Computed values

RPBE on r²SCAN geometries run on Ni2Al3 (P-3m1), Re dopant on an Al site, lowest-energy inequivalent site, rich limits bounded by the elemental phases or spontaneous vacancy formation, competing compounds not considered (remark: not checked against measurements) finished: solution energy (Ni-rich, Re from bulk Re) = 1.47 eV, solution energy (Al-rich, Re from bulk Re) = 2.46 eV